First-principles data

DFT-PBEsol predicts that the (110) surface plane of rutile-type RuO2 (d_slab = 12.6 Å) has a surface energy of 1.32 J/m2.

DFT-PBEsol gives the (010) surface of Bi3InS6 (P21/m) (4.0 Å film) a surface energy of 0.29 J/m2.

HSE03 predicts that the (110) surface plane of Cr4Al (I4/m, #87) (d_slab = 9.0 Å) (remark: doubtful: it includes the strain energy of another functional's geometry) has a surface energy of 3.67 J/m2.

DFT-r2SCAN predicts that the (010) surface plane of YIr2B2 (Fddd, #70) (d_slab = 4.6 Å) has a surface energy of 1.98 J/m2.

DFT-r2SCAN predicts that the (0001) surface plane of IrZn2Ge (P6_3/mmc, #194) (d_slab = 12.3 Å) has a surface energy of 1.16 J/m2.

DFT-r2SCAN predicts that the (110) surface plane of B27-TiB (d_slab = 6.8 Å) has a surface energy of 3.29 J/m2.

PET-MAD-S 1.6 (machine-learned potential) predicts that the (10-10) surface plane of YCuZn (P-62m, #189) (d_slab = 18.3 Å) has a surface energy of 1.54 J/m2.

DFT-r2SCAN gives the (110) surface plane of Zr4WZn3 (P4/mmm, #123) (d_slab = 11.8 Å) a surface energy of 1.92 J/m2.

DFT-r2SCAN predicts that the (010) surface plane of Na2CuF4 (P2_1/c, #14) (d_slab = 4.6 Å) has a surface energy of 0.42 J/m2.

r²SCAN+SOC gives the (11-20) surface of LaPdP (P63/mmc) (6.3 Å film) (remark: doubtful: it includes the strain energy of another functional's geometry) a surface energy of 1.34 J/m2.

DFT-HSE06 predicts that the (101) surface plane of Y2Sc4Sn3O2 (I4/mmm, #139) (d_slab = 12.8 Å) (remark: doubtful: it includes the strain energy of another functional's geometry) has a surface energy of 1.14 J/m2.

BLYP gives the (0001) surface plane of MoPd2 (R-3m, #166) (d_slab = 6.7 Å) a surface energy of 0.67 J/m2.

SevenNet-l3i5 (machine-learned potential) predicts that the (100) surface of CdGaNO (Pca21) (11.6 Å film) has a surface energy of 1.00 J/m2.

DFT-PBEsol gives the (110) surface plane of CaY2Au3 (P4/mmm, #123) (d_slab = 10.1 Å) a surface energy of 0.96 J/m2.

DFT-PBEsol predicts that the (110) surface plane of Sc2Cu2Sn (Cmmm, #65) (d_slab = 15.8 Å) has a surface energy of 1.63 J/m2.

r²SCAN+SOC predicts that the (11-20) surface plane of Ca3Mg4Y2 (P-3m1, #164) (d_slab = 11.0 Å) (remark: doubtful: it includes the strain energy of another functional's geometry) has a surface energy of 0.76 J/m2.

DFT-HSE06 gives the (001) surface plane of RbAgS3 (C2/c, #15) (d_slab = 7.0 Å) a surface energy of 0.07 J/m2.

DFT (LDA) predicts that the (010) surface plane of Bi2Te2Se (P2_1/m, #11) (d_slab = 8.7 Å) (remark: doubtful: it includes the strain energy of another functional's geometry) has a surface energy of 0.39 J/m2.

DFT-PBEsol gives the (110) surface plane of ordered Hf0.25Zr0.5Ti0.25N (P4mm, #99) (d_slab = 9.0 Å) a surface energy of 1.59 J/m2.

rev-vdW-DF2 predicts that the (10-10) surface of Nb2W3Mo4 (P-3m1) (7.7 Å film) (remark: doubtful: it includes the strain energy of another functional's geometry) has a surface energy of 3.46 J/m2.

r²SCAN+D3(BJ) predicts that the (100) surface plane of ordered Mg0.6Zn0.4 (Immm, #71) (d_slab = 8.8 Å) has a surface energy of 1.13 J/m2.

PET-OMat-S (machine-learned potential) gives the (100) surface plane of TiNi2Al5 (I4/mmm, #139) (d_slab = 3.9 Å) a surface energy of 1.68 J/m2.

SevenNet-l3i5 (machine-learned potential) predicts that the (100) surface plane of TlSe-type TlS (d_slab = 11.5 Å) has a surface energy of 0.12 J/m2.

DFT-r2SCAN gives the (110) surface plane of CdSn4Se5 (I4/mmm, #139) (d_slab = 11.8 Å) a surface energy of 0.10 J/m2.

vdW-DF predicts that the (010) surface of La2ZnPtO6 (P21/c) (8.6 Å film) (remark: doubtful: it includes the strain energy of another functional's geometry) has a surface energy of 1.40 J/m2.

DFT-PBEsol predicts that the (110) surface plane of Cs2RbScF6 (Fm-3m, #225) (d_slab = 6.6 Å) has a surface energy of 0.23 J/m2.

DFT-HSE06 gives the (110) surface plane of Ti2WCu (P4/mmm, #123) (d_slab = 8.9 Å) (remark: doubtful: it includes the strain energy of another functional's geometry) a surface energy of 2.35 J/m2.

EAM (force field) predicts that the (100) surface of Co5Cu2 (Immm) (4.9 Å film) has a surface energy of 2.12 J/m2.

DFT-HSE06 gives the (010) surface plane of YS2 (C2/m, #12) (d_slab = 6.4 Å) a surface energy of 0.75 J/m2.

PET-OMAD-S (machine-learned potential) gives the (100) surface plane of TiTaMo4 (Cmmm, #65) (d_slab = 6.7 Å) a surface energy of 2.83 J/m2.

DFT-HSE06 predicts that the (10-10) surface plane of Sc4PdNi3 (R-3m, #166) (d_slab = 5.2 Å) (remark: doubtful: it includes the strain energy of another functional's geometry) has a surface energy of 1.45 J/m2.

DFT-r2SCAN gives the (11-20) surface plane of ScZrPSe (R3m, #160) (d_slab = 3.7 Å) a surface energy of 1.20 J/m2.